DFT results

- Sn2STe (P4/mmm): WC cell volume per atom 27.7 Å³ per atom
- ordered Ga0.5Al0.5N (R3m, no. 160), R3m order with 25% unlike pairs: DFT (LDA) (remark: doubtful: it includes the strain energy of another functional's geometry) ΔE relative to the R3m ordered structure (38% unlike pairs) 1.277 meV/atom
- Mg2Cd3Zn3O8 (P3m1), +2.4% uniaxial strain along [0001]: DFT (LDA) orientationally averaged effective hole mass (harmonic average) 0.614 mₑ, E_strain 2.688 meV/atom, uniaxial stress σ (positive in tension) 2.901 GPa
- C2MoSi (P3m1, no. 156): DFT (LDA) (remark: doubtful: it includes the strain energy of another functional's geometry) formation energy per atom 0.29 eV atom⁻¹
- O8Sb2TaV (P-1, no. 2): PBE+U formation energy per atom -2.37 eV atom⁻¹
- GeMgN2 (P3m1, no. 156): DFT (r2SCAN) cell volume per atom 11.9 Å³ per atom
- Hf2S6Zr, sheet, +1% biaxial strain in its plane: DFT-PBEsol ionisation energy 6.39 eV
- Ti2WN3 (P-3m1): AM05 D(E) averaged from about 0.2 eV below to about 0.2 eV above E_F 0.467 states/eV per atom
- IIn2N (P-6m2, no. 187): hybrid DFT (HSE06) theoretical band gap 0.55 eV
- Li2La2Ti3O10 (I4/mmm), +1.5% biaxial strain in the (110) plane, other dimensions held: DFT-PBEsol average nearest-neighbour interatomic distance 1.990 Å, minimum distance from La to its nearest neighbors 2.522 Å, d_max from La to its first coordination shell 2.887 Å
- MoNTa (P4/nmm, no. 129): DFT-PBE D(E) averaged from about 0.2 eV below to about 0.2 eV above E_F 0.260 states/eV per atom
- CrMoN2 (P-3m1, no. 164): MACE-MPA-0 (machine-learned potential) elastic tensor component C44 196.8 GPa, Poisson's ratio (Voigt–Reuss–Hill average) 0.298, longitudinal sound speed in the polycrystalline material 9.188 km/s, transverse wave speed c_T in a polycrystalline solid 4.927 km/s, Θ_D (elastic) 780.0 K
- GeMnNi2 (Fm-3m, no. 225), on the lattice of MnNi2Sb: DFT-PBEsol elastic tensor component C12 91.51 GPa, elastic tensor component C44 25.79 GPa, maximum spin magnetic moment on a single atom 3.521 μB, Poisson's ratio (Voigt–Reuss–Hill average) 0.445
- ordered GeS0.5Se0.5 (R-3m, no. 166): DFT-PBE lowest zone-center optical phonon frequency (negative if imaginary) -103.9 cm⁻¹
- As4CoMn (P2/m, no. 10), -1% biaxial strain in the (001) plane: DFT-PBEsol a-axis length 5.217 Å, b-axis lattice constant 2.838 Å, c lattice constant 5.978 Å, theoretical density 7.758 g/cc, average nearest-neighbour interatomic distance 2.347 Å, minimum distance from As to its nearest neighbors 2.346 Å
- NbO8Sc2Ta (P2, no. 3): DFT (r2SCAN) (remark: doubtful) orientationally averaged effective hole mass (harmonic average) 2.534 mₑ